Within r2SCAN+rVV10, C₁₈H₂₈N₄O₂S₂Si in P-1 is found to have a VB1–VB2 splitting of 0.12 eV. Within r2SCAN+rVV10, C₁₀H₁₅AuClOP in P-1 is found to have a VB1–VB2 splitting of 0.22 eV. Within r2SCAN+rVV10, C₂₄H₃₀N₄NiO₂ in P-1 is found to have a VB1–VB2 splitting of 0.14 eV. Rb₆BaI₈ in Fm-3m was studied in r2SCAN+rVV10, where its VB1–VB2 splitting equals 0.00 eV. Na₃Pm₂AcS₆ in C2/m was studied in r2SCAN+rVV10, where its VB1–VB2 splitting equals 0.00 eV. Rb2Na2ThTe4 in C2/m was studied in r2SCAN+rVV10, where its VB1–VB2 splitting equals 0.05 eV. Within r²SCAN, Ca₂Sb₂O₂Se₃ in C2/m is found to have a VB1–VB2 splitting of 1.99 eV. Na₂LiAuSe₂ in Ibam was studied in r²SCAN, where its VB1–VB2 splitting equals 0.00 eV. Within r2SCAN+rVV10, Sr₃BiP in P2₁/c is found to have a VB1–VB2 splitting of 0.03 eV. CaSn(SO₄)₂ in P-3m1 was studied in r²SCAN, where its VB1–VB2 splitting equals 0.80 eV. Cs₆Ho₂₁S₃₄Cl in C2/m was studied in r2SCAN+rVV10, where its VB1–VB2 splitting equals 0.01 eV. HfBr₄ (hafnium tetrabromide) in P2/c was studied in r2SCAN+rVV10, where its VB1–VB2 splitting equals 0.00 eV. C₇H₁₃BF₃N in P2₁/m was studied in r2SCAN+rVV10, where its VB1–VB2 splitting equals 0.00 eV. Within r2SCAN+rVV10, CsScGeSe₃ in P2₁/m is found to have a VB1–VB2 splitting of 0.49 eV. Within r2SCAN+rVV10, Cs₂CaThS₄ in P2/m is found to have a VB1–VB2 splitting of 0.13 eV. Within r2SCAN+rVV10, C10H4O9Sr2 in C2/c is found to have a VB1–VB2 splitting of 0.00 eV. TlCuPS3 in P21/c was studied in r²SCAN, where its VB1–VB2 splitting equals 0.00 eV. Within r²SCAN, Zn₃TeO₆ (zinc orthotellurate) in P2₁/c is found to have a VB1–VB2 splitting of 0.08 eV. Within r²SCAN, RbAlF₄ (rubidium tetrafluoroaluminate) in I4/mcm is found to have a VB1–VB2 splitting of 0.00 eV. Within r2SCAN+rVV10, K₃La₃CeS₈ in R-3m is found to have a VB1–VB2 splitting of 0.00 eV. Within r²SCAN, Zr₂Pd₂AlSb in I-42d is found to have a VB1–VB2 splitting of 0.00 eV. FrLi₃Te₂ in C2/m was studied in r2SCAN+rVV10, where its VB1–VB2 splitting equals 0.03 eV. C₁₅H₁₀BF₂N₃O₂ in P-1 was studied in r2SCAN+rVV10, where its VB1–VB2 splitting equals 0.01 eV. Within r²SCAN, ordered Sr₀.₅Ca₁.₅Sn in Pmc2₁ is found to have a VB1–VB2 splitting of 0.22 eV.